Calculated properties

r2SCAN+rVV10 predicts that Fd-3m TiW(100) [bcc (100)] on P41212 SiO2(001) has a shortest distance across the interface of 1.87 Å.
r2SCAN+rVV10 with HSE06 band edges gives F-43m InAs(110) on Fd-3m C(110) a valence band step from C to InAs of -0.212 eV and a conduction band step from C to InAs of -5.23 eV.
r2SCAN+rVV10 predicts that a CuAl(10$\bar{1}$)/ZrB$_2$(10$\bar{1}$1) junction has a work of separation of 2.98 J/m^2, a shortest distance across the interface of 1.97 Å and a ΔΦ (CuAl relative to ZrB$_2$) of 0.150 eV.
r2SCAN+rVV10 predicts that a Ta(110)/BaSi$_2$O$_5$(100) junction has a shortest distance across the interface of 2.13 Å and an interface dipole of 4.32 eV.
r2SCAN+rVV10 gives Rh(111) on HfSiO4(100) (zircon structure) (remark: this method failed a lab check: a work of adhesion's change between two substrates) a work of separation of 1.09 J/m^2, an interfacial work of adhesion (bounded above by 2γ of the metal) of 1.09 J/m^2 and a wetting angle of 126 degrees.
r2SCAN with HSE06 band edges gives the Sb/AlAs(110) metal-semiconductor junction (remark: this method failed a lab check: a barrier's change between two contacts on one III–V crystal; this method failed a lab check: a barrier's change between two nitrides or other such compounds on Si or Ge) a φ$_{Bn}$ of 0.832 eV and a φ$_{Bp}$ of 1.16 eV.
a dielectric-dependent hybrid + SOC gives β-Al0.25In0.25Ga1.5O3/β-Al0.5Ga1.5O3 on β-Ga2O3(−201) (remark: this method failed a lab check: barrier for holes) a valence band step from β-Al$_{0.5}$Ga$_{1.5}$O$_3$ to β-Al$_{0.25}$In$_{0.25}$Ga$_{1.5}$O$_3$ of 0.101 eV.
r2SCAN+rVV10 with HSE06 band edges predicts that TaON(100) with a PtS(112) overlayer, coincidence cell 2 has a valence band step from TaON to PtS of 2.62 eV and a conduction band step from TaON to PtS of 1.11 eV.
r2SCAN+rVV10 predicts that a ThSe(100)/BaHfN$_2$(001) junction (remark: this method failed a lab check: work of separation) has a work of separation of 1.23 J/m^2.
r2SCAN+rVV10 predicts that a Pd(111)/hexagonal Co(0001) junction has a work of separation of 4.37 J/m^2, a shortest distance across the interface of 2.37 Å and a ΔΦ (Pd relative to Co) of 0.150 eV.
r2SCAN meta-GGA predicts that BaHg$_6$Na (P$\bar{6}$m2) has a modulus of rigidity (G) of 6 GPa and an elastic modulus of 18 GPa.
r2SCAN+rVV10 gives a LaSF(001)/LaBr$_3$(10$\bar{1}$1) junction a work of separation of 0.467 J/m^2, a shortest distance across the interface of 2.96 Å and an interface dipole of -0.343 eV.
r2SCAN+rVV10 with HSE06 band edges predicts that Y$_2$SiO$_5$(10$\bar{1}$) with an AgScO$_2$(01$\bar{1}$2) overlayer has a valence band step from Y$_2$SiO$_5$ to AgScO$_2$ of 1.51 eV and a conduction band step from Y$_2$SiO$_5$ to AgScO$_2$ of -1.53 eV.
r2SCAN meta-GGA predicts that a-SiO$_2$/(Ca,Ge)O$_x$/a-HfO$_2$ (Ca:Ge = 75:25 in the interlayer) (remark: a learned potential made the glass) has a ΔV$_{th}$ of -0.713 V, an added thickness of 2.17 Å and an energy per cation relative to the crystalline oxide of -0.541 eV.
r2SCAN+rVV10 with HSE06 band edges gives Pd(001) on TiO2-ended SrTiO$_3$(001) a φ$_{Bn}$ of 0.811 eV.
r2SCAN+rVV10 gives Pnma Ir3Si4(100) on Pm-3m LaMg(100) a work of separation of 3.20 J/m^2, a shortest distance across the interface of 2.80 Å and a ΔΦ (Ir$_3$Si$_4$ relative to LaMg) of 2.38 eV.